Calculated properties

formula  symmetry  theory  remark  enthalpy of formation [eV per atom]
ordered CuGa0.5In1.5  No. 115  DFT-r2SCAN  -  -0.05
YInN2 (yttrium indium nitride)  No. 122  DFT (LDA)  doubtful: it includes the strain energy of another functional's geometry  -1.12